Computed values

GGA-PBEsol gives Al3PSb2 in P3m1, #156 a density of 3.776 g/cm³, a mean distance to the nearest neighbour of 2.524 Å, a lattice constant a of 4.179 Å, a lattice constant c of 20.67 Å and a mean distance from the P site to its 4 nearest neighbours of 2.469 Å.
rigid-ion Morse (force field) predicts that magnesium metasilicate in Cm, #8 (+0.75% (100) biaxial strain) has an energy relative to the unstrained cell of 0.575 meV/atom and a mean in-plane stress, positive in tension of 1.206 GPa.
PBE+U predicts that Ba2SrVO5 in I4/mcm, #140 has a calculated gap between filled and empty bands at the mesh's k-points, which can be wider than the band gap (0 if under 0.1 eV) of 1.43 eV.
PBEsol+D3 gives Ga2SeS in P63mc (-1% uniaxial strain along [1-100]) a hole mass (harmonic mean over directions) of 0.295 m_e, an energy relative to the unstrained cell of 0.756 meV/atom and a uniaxial stress, positive in tension of -0.971 GPa.